Calculated properties

* m-HfO2, oxygen vacancy paired with a tungsten substitutional on hafnium, on the O site with 3 Hf neighbours at a mean 2.08 Å, net spin 2 μB at charge +2 and 1 μB at charge +1, in a metastable form at charge +2 and +1: DD-r2SCAN (remark: such barriers missed their lab check, and real ones can be far lower) ΔEb for electron capture, q = +2 (classical, from potential energy curves along the configuration coordinate) 0.76 eV, Marcus barrier for conduction-band electron capture by the +2 charge state 0.77 eV
* InGaZnO4 (space group P2/m), nitrogen substitutional on oxygen paired with a magnesium substitutional on zinc, with its cations ordered, on the O site with 2 Ga + 2 Zn neighbours at a mean 1.99 Å, net spin 1 μB at charge +2 and 0 μB at charge +1, in a metastable form at charge +1: HISS (remark: one charge is never the lowest (negative U); the pair isn't bound at some charges; such barriers missed their lab check, and real ones can be far lower) ΔEb for electron capture, q = +2 (classical, from potential energy curves along the configuration coordinate) 0.05 eV, Marcus barrier for conduction-band electron capture by the +2 charge state 0.05 eV, ΔEb for hole capture, q = +1 (classical, from potential energy curves along the configuration coordinate) 0.09 eV, Marcus hole-capture barrier, q = +1 0.07 eV
* ordered Hf0.5Zr0.5O2 (space group Pc), silver substitutional on hafnium, net spin 0 μB at charge -1 and 1 μB at charge -2: DD-r2SCAN (remark: the host also self-traps holes; such barriers missed their lab check, and real ones can be far lower) ΔEb for hole capture, q = -2 (classical, from potential energy curves along the configuration coordinate) 0.33 eV, Marcus hole-capture barrier, q = -2 0.20 eV
* c-In2O3, indium vacancy paired with a gallium substitutional on indium, on the In site with 6 O neighbours at a mean 2.19 Å and the In site with 6 O neighbours at a mean 2.19 Å, net spin 1 μB at charge 0 and 0 μB at charge -1: r²SCAN (remark: a lower electronic state was found; the host also self-traps holes; from an extrapolated curve; such barriers missed their lab check, and real ones can be far lower) ΔEb for hole capture, q = -1 (classical, from potential energy curves along the configuration coordinate) 0.09 eV
* wurtzite AlN (space group P63mc), P on Al's site, net spin 0 μB at charge 0 and 1 μB at charge -1: HISS (remark: one charge is never the lowest (negative U); the carrier changes its orbital on the way; from an extrapolated curve; such barriers missed their lab check, and real ones can be far lower) ΔEb for electron capture, q = 0 (classical, from potential energy curves along the configuration coordinate) 0.13 eV
* wurtzite GaN (space group P6_3mc), scandium substitutional on gallium paired with a lithium substitutional on gallium, net spin 1 μB at charge -1 and 0 μB at charge -2: HISS (remark: such barriers missed their lab check, and real ones can be far lower) ΔEb for electron capture, q = -1 (classical, from potential energy curves along the configuration coordinate) 0.74 eV, Marcus barrier for conduction-band electron capture by the -1 charge state 0.80 eV, Marcus hole-capture barrier, q = -2 0.14 eV